DFT results

orthorhombic Co₈Al₃B₆ in Cmmm
functional: a learned potential, at 300 K with vibrations, on a structure that the potential relaxed and DFT didn't
volume at room temperature from a machine-learned potential including vibrational effects: 9.11 Å3/atom

ilmenite-type calcium metastannate
functional: r2SCAN meta-GGA
CBM effective mass: 0.40 m0